Simulation summary

Task: estimate the MACE-MPA-0 (machine-learned potential) result for the (1 1 0) surface plane of CuAsN2 (I-42d) (9.6 Å film).
Answer: surface formation energy 0.4 J/m^2

Q: What does LDA give for the (11-20) surface plane of Li3Sb (P63/mmc) (4.6 Å film)?
A: The surface formation energy is 0.6 J/m^2.

Task: estimate the PBE+D3(BJ) result for the (11-20) surface plane of GaAlSb2 (R3m) (8.8 Å film).
Answer: calculated band gap 0.7 eV

Q: What does PBE0@PBE give for the (11-20) surface plane of CsLaNF (R3m) (3.9 Å film)?
A: The calculated min. direct gap is 2.512 eV.

Task: estimate the PBE result for the (001) surface of Mg2ZnO3 (Immm) (13.6 Å film).
Answer: ⟨dNN⟩ 2.076 Å, film thickness (nucleus to nucleus) 12.09 Å and shortest interatomic distance 2.009 Å

Q: What does PBEsol give for Ge2AlSi13 (P1) (close pair) (remark: doubtful)?
A: The total magnetic moment per cell is 0.142 μB and the maximum local spin moment is 0.013 μB.

Task: estimate the SevenNet-l3i5 (machine-learned potential) result for the neutral vacancy (site 1 of 2) in R8 Si (R-3) (32-atom cell, from the pure elements).
Answer: defect formation enthalpy ΔHf 1.5 eV

Q: What does HSE06@PBE give for K2PdCl4 (P4/mmm)?
A: The calculated energy separation between the highest filled and lowest empty states is 3.117 eV.

Task: estimate the rev-vdW-DF2 result for a two-dimensional crystal of Sc2Ge2S5 (P-3m1) (2 layers).
Answer: ⟨dNN⟩ 2.598 Å, thickness between the outermost atoms 27.32 Å and average spacing between adjacent layers 15.16 Å

Q: What does PBEsol give for gallium incorporated on the magnesium sublattice in MgCu3S2Se2 (P3m1) (1 in 4)?
A: The density of states within about 0.4 eV of the Fermi energy is 0.550 states/eV per atom.

Q: What does PBEsol give for a neutral sulfur monovacancy in a sheet of HfS2 (36-atom cell)?
A: The WF is 5.7 eV.

Task: estimate the PBE result for Cd4SeS3 (P-43m).
Answer: average volume per atom 27 Å³/atom

Q: What does PBEsol give for the (11-20) surface plane of GeSi3C3Sn (R3m) (6.7 Å film)?
A: The E_vac − E_CBM is 4.3 eV.

Q: What does LAK give for the (1 0 0) surface plane of Li4AgCl5 (I4/mmm) (7.5 Å film) (remark: doubtful: it includes the strain energy of another functional's geometry)?
A: The surface formation energy is 0.4 J/m^2.

Q: What does PBE give for the (001) surface of rock-salt CaSe (Fm-3m) (5.9 Å film)?
A: The surface formation energy is 0.4 J/m^2.

Task: estimate the PBEsol result for the (0 1 0) surface plane of Zn3STe2 (Cm) (18.9 Å film).
Answer: ionisation energy 5.2 eV